Simulation summary

RhZn₁₅ (P312, No. 149), neutral Zn vacancy defect (Vac_Zn) (site 2 of 5), 48-atom simulation cell by r2SCAN meta-GGA -> density of states within about 0.4 eV of the Fermi level 0.250 states/eV per atom
Li3YAs2 (P-3m1), (10-10) surface, 10.9 Å film by vdW-DF3-opt2 -> ionization potential 4.09 eV
Ir3Ga2Al (P4/mmm) by HSEsol -> density of states within about 0.2 eV of the Fermi level 0.198 states/eV per atom
CdSn4Se5 (I4/m), (100) surface, 14.0 Å film by WC (remark: doubtful: it includes the strain energy of another functional's geometry) -> surface energy 0.47 J/m²
ZrCuSn (P63mc) by MACE-MPA-0 (machine-learned potential) -> shear modulus (Hill average) 69.72 GPa, Young's modulus (Hill average) 174.5 GPa, elastic constant C11 226.9 GPa, elastic constant C12 86.16 GPa, elastic constant C13 81.36 GPa, elastic constant C33 136.7 GPa
Fr₂NaAsBr₆ (110) surface (Fm3̄m, No. 225), 15.6-Å-thick slab by HSE06 hybrid DFT -> computed smallest direct gap 3.486 eV
TiTaCo₂Al₄ (P4mm, No. 99), vanadium on the Ta site, site fraction 1/4 by DFT (PBEsol) -> density of states within about 0.4 eV of the Fermi level 0.722 states/eV per atom
Sr₂AsBr (I4₁/amd, No. 141) by HSE06 hybrid DFT -> energy of formation -1.76 eV per atom
ordered In₀.₆Al₀.₄N (R3̄m, No. 166), neutral N vacancy defect (Vac_N) (site 1 of 3), vs. pure elements, 70 atoms/cell by r2SCAN+SOC -> defect formation energy 3.13 eV
LaAuZn2 (Cmcm) by HSE06 hybrid DFT -> density of states within about 0.2 eV of the Fermi level 0.505 states/eV per atom
Ta₃Ni (Pm3̄n, No. 223), Fe on the Ni site (Fe_Ni), site fraction 1/8 by DFT (PBEsol) -> density of states within about 0.4 eV of the Fermi level 0.921 states/eV per atom
TaMo₃SeS₅Te₂ (Cm, No. 8) by r2SCAN+D3(BJ) -> density of states within about 0.4 eV of the Fermi level 0.303 states/eV per atom, energy of mixing from TaMo3Se6Te2 and TaMo3S6Te2 in the Cm structure -7.393 meV/atom
W₃MoSi₂C₆ (P3m1, No. 156), neutral Si vacancy defect (Vac_Si) (site 1 of 2), 48-atom simulation cell by HSE06 hybrid DFT -> density of states within about 0.4 eV of the Fermi level 0.323 states/eV per atom
Au₃Ag₂Zn₂ (C2/m, No. 12) by DFT (PBEsol) (remark: without LO-TO splitting) -> top optical phonon 168 cm⁻¹
YbMn₂Ge₂ (I4/mmm, No. 139), neutral Yb vacancy defect (Vac_Yb), 25-atom simulation cell by AM05 (remark: 4f moments left out) -> density of states within about 0.4 eV of the Fermi level 0.662 states/eV per atom, spin polarisation near the Fermi level -22.89 %, net spin moment of the cell 20.09 μB, largest spin moment on one atom 2.214 μB
SnO2 (Pnma), (100) surface, 9.2 Å film by MACE-MPA-0 (machine-learned potential) -> surface energy 0.74 J/m²
Sr₂AgBi (Fm3̄m, No. 225), neutral Sr vacancy defect (Vac_Sr), vs. pure elements, 32 atoms/cell by r2SCAN+SOC (remark: doubtful: it includes the strain energy of another functional's geometry) -> defect formation energy 2.01 eV
Ca₃Zn₂Ge₄ (010) surface (C2/m, No. 12), 8.4-Å-thick slab by WC -> density of states within about 0.2 eV of the Fermi level 0.336 states/eV per atom
HfZrSe₂Te₂ (P3m1, No. 156) by optB88-vdW (remark: doubtful) -> density of states within about 0.4 eV of the Fermi level 0.285 states/eV per atom
BeGeN₂ (010) surface (Pna2₁, No. 33), 8.9-Å-thick slab by HSE06 hybrid DFT -> electron affinity 2.90 eV
KCdBiCl₆ (112̄0) surface (P312, No. 149), 6.9-Å-thick slab by r2SCAN+SOC (remark: doubtful: it includes the strain energy of another functional's geometry) -> surface energy 0.18 J/m²
SbAt₃ (R3̄, No. 148), 2D sheet, 1 ML by rVV10 -> energy of formation -0.30 eV per atom
Au₈Ag₃ (100) surface (C2/m, No. 12), 8.8-Å-thick slab by HISS -> computed band gap 0.00 eV
NbCoGe (F4̄3m, No. 216) by r2SCAN meta-GGA (remark: doubtful) -> hole mass (harmonic mean over directions) 1.173 m_e
LiAgC₂ (112̄0) surface (P6̄m2, No. 187), 9.4-Å-thick slab by DFT (PBEsol) -> ionization potential 5.93 eV
Mg₂CdHg₅S₈ (I4̄2m, No. 121) by r2SCAN50 (remark: doubtful: it includes the strain energy of another functional's geometry) -> energy of mixing from MgCd3S4 and MgHg3S4 in the P-4m2 structure 0.038 meV/atom
YInAlN₃ (P2₁, No. 4), Ca on the Y site (Ca_Y), site fraction 1/6 by r2SCAN meta-GGA -> net spin moment of the cell 1 μB, largest spin moment on one atom 0.382 μB
BaSrSn₂Se₄ (P2/m, No. 10), I on the Se site (I_Se) (next to 1 Ba, 3 Sn and 2 Sr), site fraction 1/16 by HSE06 hybrid DFT (remark: doubtful: it includes the strain energy of another functional's geometry) -> substitution energy 1.14 eV
HoFe3BC (P63/mmc) by PET-OMat-S (machine-learned potential) -> energy of formation -0.24 eV per atom
In₂CrO₆ (I4̄2m, No. 121) by DFT (PBEsol) (remark: doubtful: two programs disagree under PBEsol) -> extinction coefficient at 193 nm 1.398
CdCN₂ (R3̄m, No. 166), Ir on the Cd site (Ir_Cd), site fraction 1/8 by BEEF-vdW (remark: doubtful) -> net spin moment of the cell 0.483 μB, largest spin moment on one atom 0.142 μB
KLaNb₂O₆ (100) surface (I4̄2m, No. 121), 5.6-Å-thick slab by DFT (PBEsol) -> density of states within about 0.2 eV of the Fermi level 0.472 states/eV per atom